Calculated properties

## monoclinic ZrO<sub>2</sub> (P2<sub>1</sub>/c), gallium-carbon pair (Ga<sub>Zr</sub>–C<sub>O</sub>), charge 0, spin 1/2, on the O site with 3 Zr at a mean 2.09 Å, about C1 symmetry, nucleus: Zr with 7 O at 2.05 to 2.30 Å and 1 C at 2.76 Å, 2.76 Å from the atom with the most spin
DD-PBE0 on HSE06 geometries results
remark: this charge is never the stable one; the isotropic part is numerically unsure by about 3 MHz; the isotropic part lacks core polarization
isotropic ⁹¹Zr hyperfine coupling a: 12.0 MHz

## solid Fe(C17H29)(C7H19Si2) (C17H29 has SMILES CC(C)(C)c1cc(C(C)(C)C)[c-](C(C)(C)C)c1, C7H19Si2 has SMILES C[Si](C)(C)[CH-][Si](C)(C)C), 4 formula units per primitive cell of the P21/c molecular crystal
PBE0-D4//rev-vdW-DF2 results
remark: the same calculation in rev-vdW-DF2 missed its lab check on differences between like compounds
static sublimation energy (no vibrations): 116.0 kJ/mol
sublimation enthalpy at 298 K (estimated as the static energy minus 2RT): 111.1 kJ/mol
D4 dispersion part of the static sublimation energy: 139.3 kJ/mol

## α-cristobalite SiO2(101) with 4.9 single silanols per nm², reaction O-SiHMe2* + O3 → O-SiHMe(OOOMe)* (oxidant's insertion; following O-H* + SiH2Me2 → O-SiHMe2* + H2; the grafted Si is bonded to one O of the surface), 1.63 nm² cell
RPBE//r2SCAN+rVV10 results
remark: not checked against measurements; other bonds change too
reaction energy (from the separated reactants to the product): -2.16 eV

## HF-mediated Si–O bond scission in aqueous SiF<sub>3</sub>-OHf(OH)<sub>3</sub> (a molecular model of hafnium silicate), 3 additional explicit water molecules, 1 M etchant, associative mechanism
ωB97M-V/SMD//B3LYP-D4 results
remark: this method missed its lab check; includes the metal's uptake of water; the metal may hold too few waters; forms with a further bridge, which can be much lower, were left out
Gibbs energy of the third intermediate relative to the separated reactants (adduct, 25 °C): -64.6 kJ/mol
Gibbs energy of the fourth intermediate relative to the separated reactants (adduct, 25 °C): -63.0 kJ/mol
Gibbs energy of the fifth transition state relative to the separated reactants (Si-O breaks, 25 °C): -39.2 kJ/mol
Gibbs energy of the product complex relative to the separated reactants (25 °C): -58.6 kJ/mol